Compound, Theory, Remark, ΔrE for separately adsorbed species [eV]
splitting of Ta(CH3)Cl* into TaCl* and CH3* on the TaSi2(10-12) surface with silicon as the outermost layer, RPBE//rev-vdW-DF2, this method puts whole depositions too far uphill, -0.51